Computed values

| formula | symmetry | theory | highest zone-centre vibration of the computed cell [cm⁻¹] |
|---|---|---|---|
| FrIn₂Cl₃ | I4/mmm | DFT (PBEsol) | 156.3 |